formula, space group, case, functional, result
CuIn2, "I41/acd, no. 142", -, r²SCAN+D3(BJ), density of states within about 0.4 eV of the Fermi level 0.275 states/eV per atom
YNiGe2, Cmcm, -, r2SCAN, volume 17.6 Å³/atom
AuIn2Sn2Sb, "R-3m, no. 166", -, r2SCAN, volume 25.7 Å³/atom
BeHg3S4 (100) surface, "I-42m, no. 121", 8.4 Å film, r²SCAN+D3(BJ), electron affinity 5.29 eV